{"compound": "HfSeS2", "space_group": "P21/m", "method": "derived from perturbation theory for the dielectric response (r2SCAN)", "birefringence within the layers": 0.201}
{"compound": "CdGa2Te2Cl4", "space_group": "P2/m", "method": "derived from perturbation theory for the dielectric response (r2SCAN)", "birefringence within the layers": 0.271}
{"compound": "YSeBr", "space_group": "Pmmn", "method": "derived from perturbation theory for the dielectric response (r2SCAN)", "birefringence within the layers": 0.104}
{"compound": "YBr4O(ClO2)", "space_group": "Pc", "method": "derived from perturbation theory for the dielectric response (r2SCAN)", "birefringence within the layers": 0.829}